Calculated properties

When the etch step (*Si)(*SiH)SiF2 + HF(g) + HF(g) → (*Si)SiF3 + *SiH2 + HF(g) (HF breaking the Si-Si chain bond, with a second HF as the proton's relay; once the site has reacted with 1 HF) on Si(110), with one H on each top Si atom (1.25 nm² cell) is calculated with RPBE//r²SCAN+rVV10 (remark: r2SCAN+rVV10 missed its lab check on barriers; a lower path may exist; other bonds change too), the activation barrier (from the adsorbed state) is 1.83 eV, the transition-state energy (relative to the separated reactants) is 1.56 eV and the reverse barrier (from the adsorbed products) is 1.80 eV. When the etch step (*Ge)GeH(OH)2 + H2O(g) → *GeH + GeH(OH)3(g) (H2O breaking the last Ge-Ge back bond) on Ge(111) with a single hydrogen atom chemisorbed on each first-layer germanium atom (cell area 1.25 nm²) is calculated with HSE06-D3(BJ)//r²SCAN+rVV10 (remark: r2SCAN+rVV10 missed its lab check on barriers), the activation barrier (from the adsorbed state) is 1.68 eV, the transition-state energy (relative to the separated reactants) is 1.26 eV and the reverse barrier (from the adsorbed products) is 1.10 eV. We ran HSE06-D3(BJ)//r²SCAN+rVV10 with a CCSD(T) cluster correction on the etch step (*N)2(*NH)SiH + HF(g) + HF(g) → (*N)(*NH)SiHF + *NH + HF(g) (HF breaking the Si-N back bond (to *N), with a second HF as the proton's relay) on β-Si3N4(0001) with 6.0 × 10¹⁴ Si-H and 6.0 × 10¹⁴ NH cm⁻² (cell area 1.50 nm²) (remark: r2SCAN+rVV10 missed its lab check on barriers) and found that its activation barrier (from the adsorbed state) is 0.90 eV, its transition-state energy (relative to the separated reactants) is 0.08 eV and its reverse barrier (from the adsorbed products) is 0.34 eV. When the ligand transfer F* + Al(CH3)3 → CH3* + AlF(CH3)2, which hands CH3 to a top Hf atom (originally bonded to 5 F and 3 O; already with 2 CH3 in place of as many F) on fluorine-terminated m-HfO2(-111) with a F surface density of 18.3 nm⁻² (1.31 nm² supercell) is calculated with rev-vdW-DF2//r²SCAN+rVV10 (remark: r2SCAN+rVV10 missed its lab check on barriers; a higher saddle may lie on the way; a surface atom is also pulled from its site; the barrier may be largely the molecule's release from another site; the saddle covers only part of the step; the starting surface has a lower form; the surface is metastable, as it has a lower form), the activation barrier (from the adsorbed state) is 0.66 eV, the transition-state energy (relative to the separated reactants) is 0.01 eV, the reverse barrier (from the adsorbed products) is 1.23 eV and the overall barrier (largest rise from any state to a later one, desorption included) is 1.83 eV. We ran r²SCAN+rVV10 on the etch step (*O)3Si(NH2) + HCl(g) → (*O)2SiCl(NH2) + *OH (HCl breaking the Si-O back bond) on hydroxylated α-cristobalite SiO2(101) (4.9 OH/nm², single silanols) (cell area 1.63 nm²) (remark: this method missed its lab check on barriers; a higher saddle may lie on the way; a proton is already shared or passed in the adsorbed state) and found that its activation barrier (from the adsorbed state) is 1.94 eV and its overall barrier (largest rise from any state to a later one) is 1.94 eV. We ran r²SCAN+rVV10 on the etch step (*GeH)(*Si)2Si(OH) + H2O(g) + H2O(g) → (*GeH)(*Si)Si(OH)2 + *SiH + H2O(g) (H2O breaking the Si-Si back bond, with a second H2O as the proton's relay) on Si0.5Ge0.5(100)-2×1 with one H saturating the dangling bond of each dimer atom (Si site, nearest neighbors before the step: O 1.66 Å, Si 2.35 Å, Si 2.36 Å, Ge 2.47 Å, bond broken: 2.36 Å, cell area: 1.22 nm²) (remark: this method missed its lab check on barriers; one random arrangement of the alloy) and found that its activation barrier (from the adsorbed state) is 1.55 eV, its transition-state energy (relative to the separated reactants) is 0.56 eV and its reverse barrier (from the adsorbed products) is 1.48 eV.